DFT (r2SCAN) predicts that Ti3Ru4Sn (Pmmm) has a Fermi-level density of states of 0.13 per eV per atom.
DFT (r2SCAN) gives Cu2Pd3Y (P6/mmm, hexagonal) a reflectivity (450 nm) of 62 %, a reflectivity (550 nm) of 63 %, a reflectivity (633 nm) of 62 % and a reflectivity (650 nm) of 62 %.